Calculated properties

At the r2SCAN+rVV10 level, a Wulff-shaped particle of tetragonal (P42/nmc) HfO2 (with water at a chemical potential of -1.5 eV from a free molecule's energy at 0 K, from bulk and surface energies alone) (remark: this method missed its lab check; rough under about 2 nm) shows an equivalent sphere diameter below which it is more stable than the monoclinic (P21/c) phase (at that phase's density) of 0.72 nm.